Calculated properties

Calculations on Mg2Ga (space group Pnma) with DFT (r2SCAN) yield a plasma frequency of 5.47 eV, a Fermi-surface rms average of vF of 8.50 ×10⁵ m/s, a figure of merit ρ0λ of 15.4 ×10⁻¹⁶ Ω m², a minimum unscreened plasma frequency of 3.57 eV, a max. plasma freq. of 7.26 eV and a ρλ product along the best axis of 10.2 ×10⁻¹⁶ Ω m².
With r²SCAN+U, we obtain for MgMnAsO6 (space group P-31c) a plasma frequency of 1.47 eV, a Fermi-surface rms average of vF of 1.53 ×10⁵ m/s, a figure of merit ρ0λ of 38.8 ×10⁻¹⁶ Ω m², a minimum unscreened plasma frequency of 0.92 eV, a max. plasma freq. of 2.19 eV and a ρλ product along the best axis of 18.3 ×10⁻¹⁶ Ω m².
Calculations on Y4GaTe2Se (space group P2/m) with r²SCAN+rVV10 yield a plasma frequency of 3.35 eV, a Fermi-surface rms average of vF of 5.83 ×10⁵ m/s, a figure of merit ρ0λ of 26.6 ×10⁻¹⁶ Ω m², a minimum unscreened plasma frequency of 3.05 eV, a max. plasma freq. of 3.53 eV and a ρλ product along the best axis of 23.8 ×10⁻¹⁶ Ω m².
Calculations on PrOs2Si2 (space group I4/mmm) with DFT (r2SCAN) yield a plasma frequency of 4.70 eV, a Fermi-surface rms average of vF of 5.66 ×10⁵ m/s, a figure of merit ρ0λ of 13.7 ×10⁻¹⁶ Ω m², a minimum unscreened plasma frequency of 3.95 eV, a max. plasma freq. of 5.92 eV and a ρλ product along the best axis of 9.49 ×10⁻¹⁶ Ω m².
With DFT (r2SCAN), we obtain for SrLa2Ni2 (space group P4/mbm) a plasma frequency of 2.67 eV, a Fermi-surface rms average of vF of 2.76 ×10⁵ m/s, a figure of merit ρ0λ of 21.1 ×10⁻¹⁶ Ω m², a minimum unscreened plasma frequency of 2.59 eV, a max. plasma freq. of 2.82 eV and a ρλ product along the best axis of 18.8 ×10⁻¹⁶ Ω m².
With r²SCAN+U, we obtain for K3Mn2O8 (space group C2/m) a plasma frequency of 0.44 eV, a Fermi-surface rms average of vF of 0.66 ×10⁵ m/s, a figure of merit ρ0λ of 173 ×10⁻¹⁶ Ω m², a minimum unscreened plasma frequency of 0.30 eV, a max. plasma freq. of 0.59 eV and a ρλ product along the best axis of 108 ×10⁻¹⁶ Ω m².
Calculations on Y2Zn5Al3 (space group Ibam) with DFT (r2SCAN) yield a plasma frequency of 5.28 eV, a Fermi-surface rms average of vF of 8.13 ×10⁵ m/s, a figure of merit ρ0λ of 15.1 ×10⁻¹⁶ Ω m², a minimum unscreened plasma frequency of 5.06 eV, a max. plasma freq. of 5.58 eV and a ρλ product along the best axis of 13.0 ×10⁻¹⁶ Ω m².
Calculations on Ni3Cu (space group P-6m2) with DFT (r2SCAN) yield a plasma frequency of 6.28 eV, a Fermi-surface rms average of vF of 4.57 ×10⁵ m/s, a figure of merit ρ0λ of 7.53 ×10⁻¹⁶ Ω m², a minimum unscreened plasma frequency of 5.54 eV, a max. plasma freq. of 6.61 eV and a ρλ product along the best axis of 6.30 ×10⁻¹⁶ Ω m².